DFT results

trigonal TiPt2S5Se [P3m1] by M06-SX => computed band gap 0.8 eV
tetragonal AgCuPS4 [I-4], biaxially strained by -1.5% in the (001) plane by LDA => density of states within about 0.2 eV of the Fermi level 0.674 states/eV per atom